orthorhombic Bi₂LaSb₂ (Cmcm)
functional: HSE
remark: doubtful: it includes the strain energy of another functional's geometry
enthalpy of formation: -0.50 eV atom⁻¹

tetragonal SnGaPt₄ (P4/mmm)
functional: r²SCAN
enthalpy of formation: -0.46 eV atom⁻¹